Formula  System  Method  Remark  Result
NH2/NH-terminated β-Si3N4(10-10) (4.5 NH2 nm⁻², 4.5 NH nm⁻²)  reaction N-H* + SiMe3(NMe2) → N-SiMe3* + HNMe2 (first ligand exchange), A = 1.32 nm² per surface cell  r²SCAN+rVV10  -  Bader atomic charge Q(H) of the reacting atom in the transition-state structure 0.46 e; Bader atomic charge Q(Si) of the reacting atom in the transition-state structure 2.93 e
methylated amorphous SiO2 as a model for SiOCH, with 2.8 Si–CH3 nm⁻² and 1.4 OH nm⁻²  reaction O-H* + MoO2Br2 → O-MoOBr2(OH)*, A = 1.45 nm² per cell  r²SCAN+rVV10  one patch of a glass that a learned potential made; the slab may have a lower form  Bader atomic charge of the H atom taking part in the reaction, at the transition state 0.64 e; Bader atomic charge of the Mo atom taking part in the reaction, at the transition state 2.41 e
monoclinic HfO2(-111) ALD starting surface with 2.3 terminal hydroxyls and 2.3 bridging hydroxyls (OH) per nm²  reaction O-H* + O-Hf(MeCp)2(OMe)* → (O)2Hf(MeCp)2* + MeOH (later ligand exchange; following O-H* + Hf(MeCp)2Me(OMe) → O-Hf(MeCp)2(OMe)* + CH4; the grafted Hf is bonded to one O of the surface), A = 1.31 nm² per surface cell  r²SCAN+rVV10  other bonds change too  Bader atomic charge Q(H) of the reacting atom in the transition-state structure 0.64 e
native copper oxide modeled as Cu2O(100) with 5.6 bridging OH nm⁻²  reaction O-H* + MoOF4 → O-MoF4(OH)*, A = 1.43 nm² per cell  r²SCAN+rVV10  -  Bader atomic charge of the H atom taking part in the reaction, at the transition state 0.63 e; Bader atomic charge of the Mo atom taking part in the reaction, at the transition state 2.77 e
hydroxylated monoclinic ZrO2(-111) with 4.5 bridging OH nm⁻²  reaction [C4H8O]H* + MoO2Cl2 → [C4H8O]MoO2Cl* + HCl at a full inhibitor layer of butanal (bound by butanal + H* → C4H9O*; 3.0 per nm²), A = 1.33 nm² per cell  r²SCAN+rVV10  -  Bader atomic charge of the H atom taking part in the reaction, at the transition state 0.54 e; Bader atomic charge of the O atom taking part in the reaction, at the transition state -1.18 e; Bader atomic charge of the Mo atom taking part in the reaction, at the transition state 2.64 e; Bader atomic charge of the Cl atom taking part in the reaction, at the transition state -0.62 e
bare anatase TiO2(101)  etch step *OH + *OH → *O + H2O(g) (H2O forming from OH and a neighbouring OH; once the site has reacted with 2 HF), surface area of 1.16 nm² per cell  r²SCAN+rVV10  -  q_TS(H) of the reacting atom (Bader) 0.64 e
hydroxylated MgO(111), 13.1 bridging OH/nm²  reaction OH* + MeSO3H → O3SMe* + H2O (surface group's replacement), A = 0.91 nm² per surface cell  r²SCAN+rVV10  the saddle covers only a later part of the step; the saddle may be that of another motion  Bader atomic charge Q(H) of the reacting atom in the transition-state structure 0.60 e
adsorbate-free Mo(110)  reaction Et* → CH2=CH2* + H* (ligand's decomposition on a metal; following C2H6 → Et* + H), A = 1.12 nm² per surface cell  r²SCAN+rVV10  -  Bader atomic charge Q(H) of the reacting atom in the transition-state structure -0.22 e
amorphous WO3 with 4.1 OH/nm² (model of the native oxide on W)  reaction O-H* + MoO2Cl2 → O-MoO2Cl* + HCl at a full inhibitor layer of (dimethylamino)trimethylsilane (bound by SiMe3(NMe2) + H* → SiC3H9* + C2H7N; 2.7 per nm²), less one molecule per cell,, A = 1.46 nm² per cell  r²SCAN+rVV10  one patch of a glass that a learned potential made  Bader atomic charge of the H atom taking part in the reaction, at the transition state 0.50 e; Bader atomic charge of the Mo atom taking part in the reaction, at the transition state 2.56 e; Bader atomic charge of the Cl atom taking part in the reaction, at the transition state -0.54 e
TiN(111), with a full layer of O in the places of the next N, and H on one O in three  reaction C5H13O3Si* + H* → C5H14O3Si at a full inhibitor layer of trimethoxy(propyl)silane (bound by Si(nPr)(OMe)3 + H* → SiC5H13O2* + CH4O; 1.8 per nm²), 1.62 nm² cell  r²SCAN+rVV10  -  Bader atomic charge of the H atom taking part in the reaction, at the transition state 0.62 e
hydroxyl-covered α-Al2O3(0001) surface bearing 15.3 bridging OH groups nm⁻²  reaction O-H* + AlBr3 → O-AlBr2* + HBr (first ligand exchange), A = 1.37 nm² per surface cell  r²SCAN+rVV10  -  Bader atomic charge Q(H) of the reacting atom in the transition-state structure 0.33 e; Bader atomic charge Q(Al) of the reacting atom in the transition-state structure 2.50 e; Bader atomic charge Q(Br) of the reacting atom in the transition-state structure -0.40 e
hydroxylated wurtzite ZnO(10-10), with 3.0 terminal OH, 3.0 bridging OH and 3.0 H2O per nm²  reaction O-H* + ZrCl4 → O-ZrCl3* + HCl (first ligand exchange), A = 1.34 nm² per surface cell  r²SCAN+rVV10  other bonds change too; the saddle may be that of another motion  Bader atomic charge Q(H) of the reacting atom in the transition-state structure 0.36 e; Bader atomic charge Q(Zr) of the reacting atom in the transition-state structure 2.52 e; Bader atomic charge Q(Cl) of the reacting atom in the transition-state structure -0.36 e
clean tetragonal SrTiO3(001) with TiO2 as the outermost layer  etch step *OH + *OH → *O + H2O(g) (H2O forming from OH and a neighbouring OH; once the site has reacted with 2 HF), surface area of 1.21 nm² per cell  r²SCAN+rVV10  -  q_TS(H) of the reacting atom (Bader) 0.62 e
amorphous Ta2O5 with 4.7 OH per nm²  reaction O-H* + MoO2Cl2 → O-MoOCl2(OH)*, 1.27 nm² cell  r²SCAN+rVV10  one patch of a glass that a learned potential made; other bonds change too; the slab has a lower form  Bader atomic charge of the H atom taking part in the reaction, at the transition state 0.63 e; Bader atomic charge of the Mo atom taking part in the reaction, at the transition state 2.62 e
GaN(0001) with co-adsorbed H on surrounding sites  reaction C2H5* → H* + C2H4(g) (β-hydride elimination; the group's β H atom goes to a surface Ga atom that is two bonds from its site) at two neighbouring top atoms (Ga-C2H5 and Ga-H), H coverage of 3/4 monolayer, surface supercell of 1.05 nm²  r²SCAN+rVV10  -  Bader atomic charge Q(H) of the reacting atom in the transition-state structure -0.34 e
hydroxylated In2O3 (bixbyite) (111), 3.4 bridging OH/nm^2  reaction O-H* + Ti(OiPr)4 → O-Ti(OiPr)3* + iPrOH (first ligand exchange), A = 1.78 nm² per surface cell  r²SCAN+rVV10  -  Bader atomic charge Q(H) of the reacting atom in the transition-state structure 0.61 e; Bader atomic charge Q(Ti) of the reacting atom in the transition-state structure 2.28 e
amorphous MoO3 with 4.1 OH/nm² (model of the native oxide on Mo)  reaction O-H* + RuO4 → O* and (RuO4·H)*, A = 1.46 nm² per cell  r²SCAN+rVV10  one patch of a glass that a learned potential made  Bader atomic charge of the H atom taking part in the reaction, at the transition state 0.66 e